Computed values

cubic ordered Ga0.25Al0.75P [P-43m, No. 215], molybdenum interstitial defect, ordered alloy
functional: r2SCAN
remark: the spin is unsure; a lower state may be missing
number of unpaired spins in charge state +3: 3
number of unpaired spins in charge state +2: 2
number of unpaired spins in charge state +1: 1
number of unpaired spins in charge state 0: 0.0
local magnetic moment on the Mo atom in charge state +3, within its PAW sphere: 2.07 Bohr magnetons
local magnetic moment on the Mo atom in charge state +2, within its PAW sphere: 1.39 Bohr magnetons